At the GGA-PBEsol level, TiIr₂PtSi₄ (Pm, No. 6) shows a density ρ of 10.34 g/cc, an average nearest-neighbour interatomic distance of 2.413 Å, an a of 5.559 Å, a cell length b of 3.760 Å, a lattice constant c of 5.827 Å and a conventional unit-cell parameter β of 102.8 °.
At the LDA level, KLiTe2 (P63/mmc) (at 1.5 GPa) shows a theoretical energy gap of 0.00 eV.
According to GGA-PBEsol, NaAuCl₂ (Amm2, No. 38) has a ΔEf of -0.79 eV per atom.
At the PBE+D3 level, an isolated sheet of CdBr₂ shows an ionization energy of 7.39 eV.
At the SCAN level, MgCr2O4 (Fd-3m) (remark: not the ground state) shows an electron effective mass of 1.03 m_e.
At the MACE-MPA-0 (machine-learned potential) level, Cu₂Mn₂AsSb (P4mm, No. 99) (remark: not the ground state; without LO-TO splitting) shows an ω_max(Γ) of 185 cm-1.
According to PET-OMAD-S (machine-learned potential), In₄GaAlN₆ (Cm, No. 8) (ε_[001] = -2%, uniaxial) has an E(ε) − E(0) of 2.774 meV/atom and a stress along the uniaxial loading direction (positive for tension) of -3.190 GPa.
According to GGA-PBE, cubic Li₂S has a lowest optical phonon frequency at Γ (imaginary shown as negative) of 321.1 cm-1 and a mean clamped-ion dielectric constant of 3.887.